Formula	System	Method	Remark	Result
Mo(NtBu)2(NMe2)2 adsorbed on TiN(111), with a full layer of O in the places of the next N, and H on one O in three	coverage 0.62 per nm², intact	r²SCAN+rVV10	an idealized termination; at best metastable, as a reacted form is lower in r2SCAN+rVV10	Q_Bader(adsorbate), net 0.02 e; ΔΦ -0.02 eV
CH3CH(CH)O–TiSi2(131) adsorption system (Strukturbericht C54 substrate, Si/Ti termination, Miller indices in the a < b < c setting)	-	rev-vdW-DF2	-	adsorbate net charge from Bader charge analysis -1.64 e; work function change upon adsorption at one adsorbate per 1.11 nm² -0.05 eV; largest harmonic frequency of the adsorbed species 3027 cm⁻¹
H2 adsorbed on Al-terminated θ-CuAl2(001) precovered with 2.7 (Cp) per nm²	1.83 nm² cell	rev-vdW-DF2	-	adsorbate net charge from Bader charge analysis -0.01 e; Δφ on adsorption -0.01 eV; largest harmonic frequency of the adsorbed species 4254 cm⁻¹
CH3CHCHCH2 on Ru(0001)	-	rev-vdW-DF2	-	adsorbate net charge from Bader charge analysis -0.28 e; work function change upon adsorption at one adsorbate per 1.02 nm² -0.75 eV; largest harmonic frequency of the adsorbed species 3058 cm⁻¹
CHCHCHO on Cu(111)	-	rev-vdW-DF2	-	adsorbate net charge from Bader charge analysis -0.66 e; work function change upon adsorption at one adsorbate per 0.9 nm² -0.61 eV; largest harmonic frequency of the adsorbed species 3029 cm⁻¹
CH2C(CH)OH on Ni(111)	-	rev-vdW-DF2	-	adsorbate net charge from Bader charge analysis -0.52 e; work function change upon adsorption at one adsorbate per 0.85 nm² -0.62 eV; largest harmonic frequency of the adsorbed species 3599 cm⁻¹
MoCl on the (321) surface of molybdenum precovered with 16.2 silicon atoms per nm²	1.11 nm² cell	rev-vdW-DF2	-	adsorbate net charge from Bader charge analysis 0.02 e; Δφ on adsorption 0.41 eV; largest harmonic frequency of the adsorbed species 358 cm⁻¹
Co(CH2CCH2)(CO)2 on Co(0001)	-	rev-vdW-DF2	some starts fell apart, so it may be short-lived	adsorbate net charge from Bader charge analysis -1.38 e; work function change upon adsorption at one adsorbate per 0.85 nm² -0.33 eV; largest harmonic frequency of the adsorbed species 3048 cm⁻¹
MeOH adsorbed on β-Si3N4(0001) with 6.0 F and 6.0 NH per nm²	coverage 0.67 per nm², intact	r²SCAN+rVV10	-	Q_Bader(adsorbate), net 0.02 e; vacuum level shift ΔE_vac due to adsorption -0.35 eV
iPrOH adsorbed on Ge(100)-(2×1), with one H on each dimer atom	coverage 0.78 per nm², intact	r²SCAN+rVV10	-	Q_Bader(adsorbate), net -0.03 e; vacuum level shift ΔE_vac due to adsorption -0.31 eV
SiCl4 adsorbed on the bare a-HfO2 surface (a = amorphous)	coverage 0.84 per nm², intact	r²SCAN+rVV10	one small patch, and a learned potential made the glass; at best metastable, as a reacted form is lower in r2SCAN+rVV10	Q_Bader(adsorbate), net 0.08 e; vacuum level shift ΔE_vac due to adsorption 0.58 eV
Ru(cyclo[CCHCHCHCHCH])(chd) adsorbed on Ru/Si-terminated CsCl-type RuSi(110)	chd: 1,3-cyclohexadiene	rev-vdW-DF2	-	adsorbate net charge from Bader charge analysis -0.29 e; work function change upon adsorption at one adsorbate per 1.7 nm² -0.81 eV; largest harmonic frequency of the adsorbed species 3095 cm⁻¹
SiMe3Cl adsorbed on bare NiSi(010), in the setting Pnma, whose b is the shortest axis	coverage 0.89 per nm², intact	r²SCAN+rVV10	the thin slab distorts; the surface is metastable, as it has a lower form; at best metastable, as a reacted form is lower in r2SCAN+rVV10	Q_Bader(adsorbate), net 0.01 e; ΔΦ -1.02 eV
SiFI on Si-terminated TaSi2(10-12)	-	rev-vdW-DF2	-	adsorbate net charge from Bader charge analysis -0.28 e; work function change upon adsorption at one adsorbate per 1.53 nm² -0.07 eV; largest harmonic frequency of the adsorbed species 826 cm⁻¹
InMe3 adsorbed on Si(100)-(2×1), with one OH and one H on each dimer, and every OH on the same side of the row	coverage 0.85 per nm², intact	r²SCAN+rVV10	-	Q_Bader(adsorbate), net -0.03 e; vacuum level shift ΔE_vac due to adsorption 0.31 eV
XeF2 on fluorinated rutile TiO2(110) (5.2 terminal F and 5.2 bridging F per nm²)	coverage 0.87 per nm², intact	r²SCAN+rVV10	the surface is metastable, as it has a lower form	Q_Bader(adsorbate), net 0.01 e; vacuum level shift ΔE_vac due to adsorption -0.01 eV
adsorbed Cl atom on the Si-terminated tetragonal MoSi2(112) surface precovered with 16.9 Si atoms/nm²	1.24 nm² cell	rev-vdW-DF2	the surface itself rearranges; the layer rearranges into a lower form than its reference; the layer has a lower arrangement that the search missed	adsorbate net charge from Bader charge analysis -0.74 e; Δφ on adsorption 0.11 eV; largest harmonic frequency of the adsorbed species 324 cm⁻¹
CHNHC adsorbed on Ir(111)	-	rev-vdW-DF2	-	adsorbate net charge from Bader charge analysis -0.19 e; work function change upon adsorption at one adsorbate per 1.03 nm² -1.19 eV; largest harmonic frequency of the adsorbed species 3399 cm⁻¹
SiH2Me2 adsorbed on α-cristobalite SiO2(101) with 4.9 single silanols per nm²	coverage 0.61 per nm², intact	r²SCAN+rVV10	-	Q_Bader(adsorbate), net 0.03 e; vacuum level shift ΔE_vac due to adsorption -0.05 eV
Nb(CH3)Cl2 on Si-terminated NbSi2(10-12)	-	rev-vdW-DF2	the surface itself rearranges	adsorbate net charge from Bader charge analysis -0.23 e; work function change upon adsorption at one adsorbate per 1.53 nm² 0.15 eV; largest harmonic frequency of the adsorbed species 3022 cm⁻¹
CH3CH(CH3)NCH on Si-terminated CoSi2(111)	-	rev-vdW-DF2	-	adsorbate net charge from Bader charge analysis -0.66 e; work function change upon adsorption at one adsorbate per 1.12 nm² -0.90 eV; largest harmonic frequency of the adsorbed species 3027 cm⁻¹
Ta(CH3)3 on Al-terminated Al3Ta(110)	-	rev-vdW-DF2	-	adsorbate net charge from Bader charge analysis -0.96 e; work function change upon adsorption at one adsorbate per 1.4 nm² -0.21 eV; largest harmonic frequency of the adsorbed species 2979 cm⁻¹
atomic Al adsorbed on Al/Ni-terminated NiAl(110) precovered with 6.4 O per nm²	0.94 nm² cell	rev-vdW-DF2	the search may have missed a lower arrangement of the layer	adsorbate net charge from Bader charge analysis 1.21 e; Δφ on adsorption -0.53 eV; largest harmonic frequency of the adsorbed species 332 cm⁻¹
SiH4 adsorbed on fluorinated β-Ga2O3(010) with 2.9 terminal and 8.7 bridging F per nm²	coverage 0.73 per nm², intact	r²SCAN+rVV10	the surface is metastable, as it has a lower form	Q_Bader(adsorbate), net 0.15 e; vacuum level shift ΔE_vac due to adsorption -0.52 eV